[HSE06] rhombohedral ordered Ba0.5Ca0.5F(10-10) surface (R-3m), 7.5 Å film (remark: doubtful: it includes the strain energy of another functional's geometry): surface energy σ = 0.47 J m⁻²
[PBEsol] rhombohedral Cu4Al3(11-20) surface (R3m), 4.1 Å film: surface energy σ = 1.46 J m⁻²
[OFR2] tetragonal Zr2TiO6(101) surface (P42/mnm), 8.5 Å film (remark: doubtful: it includes the strain energy of another functional's geometry): surface energy σ = 1.15 J m⁻²
[SevenNet-l3i5 (machine-learned potential)] ScMn4P2 (P42/mnm), (100) surface, 13.5 Å film: surface energy σ = 2.05 J m⁻²
[MACE-MPA-0 (machine-learned potential)] monoclinic Sr2YTaO6(010) surface (P21/c), 5.9 Å film: surface energy σ = 0.96 J m⁻²
[PET-OMat-S (machine-learned potential)] tetragonal Nb4N5(110) surface (I4/m), 19.3 Å film: surface energy σ = 1.95 J m⁻²
[mBEEF] FrZnI3 (Cmc21), (010) surface, 22.1 Å film (remark: doubtful: it includes the strain energy of another functional's geometry): surface energy σ = 0.07 J m⁻²
[PBEsol] orthorhombic HCdOF(100) surface (Pmn21), 12.1 Å film: surface energy σ = 0.66 J m⁻²
[MACE-MPA-0 (machine-learned potential)] orthorhombic Ni2InSn2(100) surface (Pmmn), 4.4 Å film: surface energy σ = 0.64 J m⁻²
[MS-B86bl] tetragonal Y3AgZn2(101) surface (P4/mmm), 13.4 Å film (remark: doubtful: it includes the strain energy of another functional's geometry): surface energy σ = 1.32 J m⁻²
[PET-OMat-S (machine-learned potential)] hexagonal CoNi(11-20) surface (P-6m2), 3.7 Å film: surface energy σ = 2.49 J m⁻²
[EAM (force field)] Ta (Im-3m), (001) surface, 11.5 Å film: surface energy σ = 2.28 J m⁻² [measured: Ta (Im-3m): mean surface energy 2.5 J/m² (at the melting point)]
[MS1] ZrTaC2 (P4/nmm), (100) surface, 4.8 Å film (remark: doubtful: it includes the strain energy of another functional's geometry): surface energy σ = 3.33 J m⁻²
[MACE-MPA-0 (machine-learned potential)] tetragonal NbTe4(100) surface (P4/mcc), 6.5 Å film: surface energy σ = 0.13 J m⁻²
[r2SCAN+rVV10] orthorhombic LaFe2PN(100) surface (Cmcm), 3.7 Å film: surface energy σ = 1.88 J m⁻²
[r2SCAN] cubic ZrAuGa(110) surface (F-43m), 4.4 Å film: surface energy σ = 1.70 J m⁻²
[MACE-MPA-0 (machine-learned potential)] tetragonal La2Ta2O5Se2(101) surface (I4/mmm), 12.0 Å film: surface energy σ = 0.71 J m⁻²
[HISS] hexagonal LuAgSn(10-10) surface (P63mc), 8.0 Å film (remark: doubtful: it includes the strain energy of another functional's geometry): surface energy σ = 1.34 J m⁻²
[PBEsol] tetragonal ScCoFeGe2(100) surface (I-4m2), 7.7 Å film (remark: doubtful): surface energy σ = 2.03 J m⁻²
[PBEsol] orthorhombic Ni3Sn(001) surface (Pmmn), 4.5 Å film: surface energy σ = 1.54 J m⁻²
[PET-OMat-S (machine-learned potential)] Y4Ru3Ni (I4/mmm), (100) surface, 4.7 Å film: surface energy σ = 1.18 J m⁻²
[r2SCAN+SOC] tetragonal Hf2TiGe2(101) surface (P4/mbm), 9.8 Å film (remark: doubtful: it includes the strain energy of another functional's geometry): surface energy σ = 2.25 J m⁻²
[PBEsol] monoclinic Mg3ZnAl(110) surface (C2/m), 8.4 Å film: surface energy σ = 0.81 J m⁻²
[r2SCAN] Ag2HgSiS3Te (Cm), (010) surface, 4.0 Å film: surface energy σ = 0.33 J m⁻²
[LDA] rhombohedral ordered Rb2Se0.5Te0.5(11-20) surface (R-3m), 11.6 Å film (remark: doubtful: it includes the strain energy of another functional's geometry): surface energy σ = 0.29 J m⁻²
[HSE06] orthorhombic TiTaNi2Si2(010) surface (Amm2), 3.9 Å film (remark: doubtful: it includes the strain energy of another functional's geometry): surface energy σ = 2.27 J m⁻²
[r2SCAN] Heusler NbNi2Ga(110) surface, 6.3 Å film: surface energy σ = 2.03 J m⁻²
[PET-OMat-S (machine-learned potential)] hexagonal CaPtGe(10-10) surface (P-62m), 12.1 Å film: surface energy σ = 0.86 J m⁻²
[HISS] hexagonal Hf2NiAsP(10-10) surface (P63/mmc), 9.8 Å film (remark: doubtful: it includes the strain energy of another functional's geometry): surface energy σ = 2.12 J m⁻²
[SevenNet-l3i5 (machine-learned potential)] hexagonal Hf2Mn3Ga(10-10) surface (P63/mmc), 8.5 Å film: surface energy σ = 2.15 J m⁻²
[PBEsol] tetragonal Zr4CoPd(101) surface (P4/mcc), 8.2 Å film: surface energy σ = 1.93 J m⁻²
[mBEEF] La5Se4S (I4/mmm), (110) surface, 9.0 Å film (remark: doubtful: it includes the strain energy of another functional's geometry): surface energy σ = 0.42 J m⁻²